Computed values

[scalar-relativistic ωB97M-V] S + Kr system (two neutral atoms in free space), collision treated classically, repulsive wall only, lowest state found, as a function of relative translational energy (remark: not checked against measurements): momentum-transfer cross section (at 100 eV) = 3.97 Å², momentum-transfer cross section (at 300 eV) = 2.32 Å², momentum-transfer cross section (at 1000 eV) = 1.11 Å², momentum-transfer cross section (at 3000 eV) = 0.524 Å²
[scalar-relativistic MP2] Y + Re system (two neutral atoms in free space), collision treated classically, repulsive wall only, lowest state found, as a function of relative translational energy (remark: not checked against measurements; less sure, as one determinant describes the pair poorly; far from CCSD(T), as second order isn't enough): momentum-transfer cross section (at 100 eV) = 4.81 Å², momentum-transfer cross section (at 300 eV) = 3.23 Å², momentum-transfer cross section (at 1000 eV) = 1.89 Å²
[scalar-relativistic ωB97M-V] an isolated pair of neutral Na and La atoms, lowest electronic state found, classical scattering by the repulsive part of the potential, by centre-of-mass energy (remark: not checked against measurements): momentum-transfer cross section (at 100 eV) = 3.92 Å², momentum-transfer cross section (at 300 eV) = 2.21 Å², momentum-transfer cross section (at 1000 eV) = 1.12 Å², momentum-transfer cross section (at 3000 eV) = 0.527 Å²
[scalar-relativistic ωB97M-V] S + Hg system (two neutral atoms in free space), collision treated classically, repulsive wall only, lowest state found, as a function of relative translational energy (remark: not checked against measurements): momentum-transfer cross section (at 100 eV) = 4.21 Å², momentum-transfer cross section (at 300 eV) = 2.64 Å², momentum-transfer cross section (at 1000 eV) = 1.44 Å², momentum-transfer cross section (at 3000 eV) = 0.733 Å²
[scalar-relativistic LDA] Ta + Tl system (two neutral atoms in free space), collision treated classically, repulsive wall only, lowest state found, as a function of relative translational energy (remark: not checked against measurements): momentum-transfer cross section (at 100 eV) = 5.78 Å², momentum-transfer cross section (at 300 eV) = 3.79 Å², momentum-transfer cross section (at 1000 eV) = 2.25 Å², momentum-transfer cross section (at 3000 eV) = 1.32 Å²
[scalar-relativistic Hartree-Fock] Al + Te system (two neutral atoms in free space), collision treated classically, repulsive wall only, lowest state found, as a function of relative translational energy (remark: not checked against measurements): momentum-transfer cross section (at 100 eV) = 4.06 Å², momentum-transfer cross section (at 300 eV) = 2.39 Å², momentum-transfer cross section (at 1000 eV) = 1.22 Å², momentum-transfer cross section (at 3000 eV) = 0.574 Å²
[scalar-relativistic Hartree-Fock] Ar + Sn system (two neutral atoms in free space), collision treated classically, repulsive wall only, lowest state found, as a function of relative translational energy (remark: not checked against measurements): momentum-transfer cross section (at 100 eV) = 4.66 Å², momentum-transfer cross section (at 300 eV) = 2.69 Å², momentum-transfer cross section (at 1000 eV) = 1.39 Å², momentum-transfer cross section (at 3000 eV) = 0.676 Å²
[scalar-relativistic PBE0] B + La system (two neutral atoms in free space), collision treated classically, repulsive wall only, lowest state found, as a function of relative translational energy (remark: not checked against measurements): momentum-transfer cross section (at 100 eV) = 2.84 Å², momentum-transfer cross section (at 300 eV) = 1.58 Å², momentum-transfer cross section (at 1000 eV) = 0.726 Å², momentum-transfer cross section (at 3000 eV) = 0.309 Å²
[scalar-relativistic PBE0] S + Ir system (two neutral atoms in free space), collision treated classically, repulsive wall only, lowest state found, as a function of relative translational energy (remark: not checked against measurements): momentum-transfer cross section (at 100 eV) = 3.93 Å², momentum-transfer cross section (at 300 eV) = 2.54 Å², momentum-transfer cross section (at 1000 eV) = 1.37 Å², momentum-transfer cross section (at 3000 eV) = 0.704 Å²
[scalar-relativistic ωB97M-V] an isolated pair of neutral Mo and Sb atoms, lowest electronic state found, classical scattering by the repulsive part of the potential, by centre-of-mass energy (remark: not checked against measurements): momentum-transfer cross section (at 100 eV) = 5.47 Å², momentum-transfer cross section (at 300 eV) = 3.42 Å², momentum-transfer cross section (at 1000 eV) = 1.89 Å², momentum-transfer cross section (at 3000 eV) = 1.03 Å²
[scalar-relativistic LDA] Ag + In system (two neutral atoms in free space), collision treated classically, repulsive wall only, lowest state found, as a function of relative translational energy (remark: not checked against measurements): momentum-transfer cross section (at 100 eV) = 5.34 Å², momentum-transfer cross section (at 300 eV) = 3.46 Å², momentum-transfer cross section (at 1000 eV) = 1.93 Å², momentum-transfer cross section (at 3000 eV) = 1.06 Å²
[scalar-relativistic ωB97M-V] an isolated pair of neutral Ne and Xe atoms, lowest electronic state found, classical scattering by the repulsive part of the potential, by centre-of-mass energy (remark: the same calculation in r2SCAN missed its lab check on noble gases' repulsion below 80 eV): momentum-transfer cross section (at 100 eV) = 3.62 Å², momentum-transfer cross section (at 300 eV) = 2.16 Å², momentum-transfer cross section (at 1000 eV) = 1.06 Å², momentum-transfer cross section (at 3000 eV) = 0.494 Å²
[scalar-relativistic ωB97M-V] C + Zn system (two neutral atoms in free space), collision treated classically, repulsive wall only, lowest state found, as a function of relative translational energy (remark: not checked against measurements): momentum-transfer cross section (at 100 eV) = 2.03 Å², momentum-transfer cross section (at 300 eV) = 1.12 Å², momentum-transfer cross section (at 1000 eV) = 0.534 Å², momentum-transfer cross section (at 3000 eV) = 0.220 Å²
[scalar-relativistic PBE0] Al + Hg system (two neutral atoms in free space), collision treated classically, repulsive wall only, lowest state found, as a function of relative translational energy (remark: not checked against measurements): momentum-transfer cross section (at 100 eV) = 4.09 Å², momentum-transfer cross section (at 300 eV) = 2.52 Å², momentum-transfer cross section (at 1000 eV) = 1.30 Å², momentum-transfer cross section (at 3000 eV) = 0.652 Å²
[scalar-relativistic MP2] N + Si system (two neutral atoms in free space), collision treated classically, repulsive wall only, lowest state found, as a function of relative translational energy (remark: not checked against measurements): momentum-transfer cross section (at 100 eV) = 1.96 Å², momentum-transfer cross section (at 300 eV) = 0.980 Å², momentum-transfer cross section (at 1000 eV) = 0.410 Å²
[scalar-relativistic PBE0] S + Cr system (two neutral atoms in free space), collision treated classically, repulsive wall only, lowest state found, as a function of relative translational energy (remark: not checked against measurements): momentum-transfer cross section (at 100 eV) = 3.07 Å², momentum-transfer cross section (at 300 eV) = 1.84 Å², momentum-transfer cross section (at 1000 eV) = 0.894 Å², momentum-transfer cross section (at 3000 eV) = 0.405 Å²
[scalar-relativistic ωB97M-V] N + Pd system (two neutral atoms in free space), collision treated classically, repulsive wall only, lowest state found, as a function of relative translational energy (remark: not checked against measurements): momentum-transfer cross section (at 100 eV) = 2.46 Å², momentum-transfer cross section (at 300 eV) = 1.51 Å², momentum-transfer cross section (at 1000 eV) = 0.772 Å², momentum-transfer cross section (at 3000 eV) = 0.345 Å²
[scalar-relativistic r2SCAN] S + Ge system (two neutral atoms in free space), collision treated classically, repulsive wall only, lowest state found, as a function of relative translational energy (remark: not checked against measurements): momentum-transfer cross section (at 100 eV) = 3.35 Å², momentum-transfer cross section (at 300 eV) = 1.95 Å², momentum-transfer cross section (at 1000 eV) = 1.00 Å², momentum-transfer cross section (at 3000 eV) = 0.475 Å²
[scalar-relativistic CCSD(T)] P + In system (two neutral atoms in free space), collision treated classically, repulsive wall only, lowest state found, as a function of relative translational energy (remark: not checked against measurements): momentum-transfer cross section (at 100 eV) = 3.87 Å², momentum-transfer cross section (at 300 eV) = 2.37 Å², momentum-transfer cross section (at 1000 eV) = 1.25 Å², momentum-transfer cross section (at 3000 eV) = 0.600 Å²
[scalar-relativistic ωB97M-V] an isolated pair of neutral Fe and Te atoms, lowest electronic state found, classical scattering by the repulsive part of the potential, by centre-of-mass energy (remark: not checked against measurements): momentum-transfer cross section (at 100 eV) = 4.48 Å², momentum-transfer cross section (at 300 eV) = 2.81 Å², momentum-transfer cross section (at 1000 eV) = 1.50 Å², momentum-transfer cross section (at 3000 eV) = 0.791 Å²
[scalar-relativistic ωB97M-V] Se + Cs system (two neutral atoms in free space), collision treated classically, repulsive wall only, lowest state found, as a function of relative translational energy (remark: not checked against measurements): momentum-transfer cross section (at 100 eV) = 5.46 Å², momentum-transfer cross section (at 300 eV) = 3.33 Å², momentum-transfer cross section (at 1000 eV) = 1.80 Å², momentum-transfer cross section (at 3000 eV) = 0.938 Å²
[scalar-relativistic PBE0] Co + I system (two neutral atoms in free space), collision treated classically, repulsive wall only, lowest state found, as a function of relative translational energy (remark: not checked against measurements): momentum-transfer cross section (at 100 eV) = 4.39 Å², momentum-transfer cross section (at 300 eV) = 2.79 Å², momentum-transfer cross section (at 1000 eV) = 1.52 Å², momentum-transfer cross section (at 3000 eV) = 0.804 Å²
[scalar-relativistic MP2] an isolated pair of neutral H and Cr atoms, lowest electronic state found, classical scattering by the repulsive part of the potential, by centre-of-mass energy (remark: not checked against measurements): momentum-transfer cross section (at 100 eV) = 0.780 Å², momentum-transfer cross section (at 300 eV) = 0.355 Å²
[scalar-relativistic PBE0] an isolated pair of neutral He and Tc atoms, lowest electronic state found, classical scattering by the repulsive part of the potential, by centre-of-mass energy (remark: not checked against measurements): momentum-transfer cross section (at 100 eV) = 1.55 Å², momentum-transfer cross section (at 300 eV) = 0.801 Å², momentum-transfer cross section (at 1000 eV) = 0.328 Å², momentum-transfer cross section (at 3000 eV) = 0.115 Å²
[scalar-relativistic ωB97M-V] C + Pt system (two neutral atoms in free space), collision treated classically, repulsive wall only, lowest state found, as a function of relative translational energy (remark: not checked against measurements): momentum-transfer cross section (at 100 eV) = 2.57 Å², momentum-transfer cross section (at 300 eV) = 1.62 Å², momentum-transfer cross section (at 1000 eV) = 0.825 Å², momentum-transfer cross section (at 3000 eV) = 0.386 Å²
[scalar-relativistic PBE0] Fe + Os system (two neutral atoms in free space), collision treated classically, repulsive wall only, lowest state found, as a function of relative translational energy (remark: not checked against measurements): momentum-transfer cross section (at 100 eV) = 3.92 Å², momentum-transfer cross section (at 300 eV) = 2.63 Å², momentum-transfer cross section (at 1000 eV) = 1.55 Å², momentum-transfer cross section (at 3000 eV) = 0.869 Å²
[scalar-relativistic LDA] Ag + Ta system (two neutral atoms in free space), collision treated classically, repulsive wall only, lowest state found, as a function of relative translational energy (remark: not checked against measurements): momentum-transfer cross section (at 100 eV) = 5.01 Å², momentum-transfer cross section (at 300 eV) = 3.32 Å², momentum-transfer cross section (at 1000 eV) = 1.97 Å², momentum-transfer cross section (at 3000 eV) = 1.12 Å²
[scalar-relativistic PBE0] Xe + Re system (two neutral atoms in free space), collision treated classically, repulsive wall only, lowest state found, as a function of relative translational energy (remark: not checked against measurements): momentum-transfer cross section (at 100 eV) = 5.92 Å², momentum-transfer cross section (at 300 eV) = 3.83 Å², momentum-transfer cross section (at 1000 eV) = 2.18 Å², momentum-transfer cross section (at 3000 eV) = 1.23 Å²
[scalar-relativistic r2SCAN] an isolated pair of neutral Ne and Tc atoms, lowest electronic state found, classical scattering by the repulsive part of the potential, by centre-of-mass energy (remark: not checked against measurements): momentum-transfer cross section (at 100 eV) = 3.13 Å², momentum-transfer cross section (at 300 eV) = 1.78 Å², momentum-transfer cross section (at 1000 eV) = 0.908 Å², momentum-transfer cross section (at 3000 eV) = 0.424 Å²
[scalar-relativistic r2SCAN] V + Pd system (two neutral atoms in free space), collision treated classically, repulsive wall only, lowest state found, as a function of relative translational energy (remark: not checked against measurements): momentum-transfer cross section (at 100 eV) = 3.79 Å², momentum-transfer cross section (at 300 eV) = 2.42 Å², momentum-transfer cross section (at 1000 eV) = 1.37 Å², momentum-transfer cross section (at 3000 eV) = 0.713 Å²
[scalar-relativistic r2SCAN] an isolated pair of neutral Cd and Au atoms, lowest electronic state found, classical scattering by the repulsive part of the potential, by centre-of-mass energy (remark: not checked against measurements): momentum-transfer cross section (at 100 eV) = 5.72 Å², momentum-transfer cross section (at 300 eV) = 3.74 Å², momentum-transfer cross section (at 1000 eV) = 2.14 Å², momentum-transfer cross section (at 3000 eV) = 1.21 Å²
[scalar-relativistic r2SCAN] Ar + Br system (two neutral atoms in free space), collision treated classically, repulsive wall only, lowest state found, as a function of relative translational energy (remark: not checked against measurements): momentum-transfer cross section (at 100 eV) = 4.09 Å², momentum-transfer cross section (at 300 eV) = 2.39 Å², momentum-transfer cross section (at 1000 eV) = 1.14 Å², momentum-transfer cross section (at 3000 eV) = 0.551 Å²